DFT results

gaseous OsF3, name: osmium trifluoride | binary-encounter-Bethe (BEB) theory on Hartree-Fock orbitals with an ωB97M-V threshold (remark: not checked against measurements; Hartree-Fock's electronic state may differ from DFT's) | total electron-impact ionization cross section at 100 eV 7.05 Å² | total electron-impact ionization cross section at 200 eV 6.46 Å² | total electron-impact ionization cross section at 500 eV 4.27 Å² | total electron-impact ionization cross section at 1000 eV 2.72 Å²
gaseous WO2H2, name: dihydridodioxotungsten | binary-encounter-Bethe (BEB) theory on Hartree-Fock orbitals with an ωB97M-V threshold (remark: not checked against measurements; Hartree-Fock's electronic state may differ from DFT's) | total electron-impact ionization cross section at 100 eV 7.19 Å² | total electron-impact ionization cross section at 200 eV 6.10 Å² | total electron-impact ionization cross section at 500 eV 3.78 Å² | total electron-impact ionization cross section at 1000 eV 2.35 Å²
gaseous PCl2(OEt), name: dichloro(ethoxy)phosphine | binary-encounter-Bethe (BEB) theory on Hartree-Fock orbitals with an ωB97M-V threshold (remark: not checked against measurements) | total electron-impact ionization cross section at 100 eV 14.9 Å² | total electron-impact ionization cross section at 200 eV 11.9 Å² | total electron-impact ionization cross section at 500 eV 6.94 Å² | total electron-impact ionization cross section at 1000 eV 4.20 Å²
gaseous GaH3(OH2), name: aquatrihydridogallium | binary-encounter-Bethe (BEB) theory on Hartree-Fock orbitals with an ωB97M-V threshold (remark: not checked against measurements) | total electron-impact ionization cross section at 100 eV 6.58 Å² | total electron-impact ionization cross section at 200 eV 5.37 Å² | total electron-impact ionization cross section at 500 eV 3.36 Å² | total electron-impact ionization cross section at 1000 eV 2.13 Å²